Calculated properties

DFT-r2SCAN run on cubic ScAl (Pm-3m), freestanding [110]-oriented nanowire, 1.36 nm in diameter,, 36 atoms/cell, cell formula Al₁₈Sc₁₈ (remark: magnetic here, unlike the bulk, perhaps spuriously) finished: mean relative bond-length change Δd/d0 on relaxing the ideal bulk-truncated structure = -0.7 %, largest center-to-center distance between atoms across the nanowire = 12.4 Å